clean (111) facet of Cu, reaction Ru(dmbd)(CO)3 → Ru(dmbd)(CO)2* + CO* (Ru(dmbd)(CO)3 = tricarbonyl(2,3-dimethylbutadiene)ruthenium) at a full inhibitor layer of 3-hexyne (bound by hexyne → C6H9* + ½ H2; 2.7 per nm²), 1.48 nm² cell, gas at 10 Pa; transition-state theory on optB88-vdW//r2SCAN+rVV10 (remark: not checked against measurements; with estimated vibrations); kB T² d ln k/dT for the reaction from the adsorbed state at 250 °C: 1.81 eV; log k (base 10, k in s⁻¹) for the surface reaction from the adsorbed state at 250 °C: -6.3; log10 kr (reverse reaction, kr in s⁻¹) at 250 °C: 4.5; lg(rf / s⁻¹) per site, reverse reaction excluded, T = 250 °C: -14.3